Computed values

La_Zr in the TiN(001)/a-ZrO2/TiN(001) stack with 5.2 excess O per nm², interface 1, a-ZrO2 side, 8.9 Å from the electrode's surface plane, site bonded to 6 O, 8.6×10¹³ /cm²; LAK (remark: one site in one model); number of Bader electrons that the electrode gains from the defect: -0.42; Bader charge of the La atom: 2.19 e